Cd2SeS (P-4m2) was studied in DFT-HSE06 (remark: doubtful: it includes the strain energy of another functional's geometry), where its alloy formation enthalpy from the F-43m parent compounds CdS and CdSe equals 6.091 meV per atom.
Cd4SeS3 (P-43m) was studied in PET-OMat-S (machine-learned potential), where its alloy formation enthalpy from the F-43m parent compounds CdS and CdSe equals 4.451 meV per atom.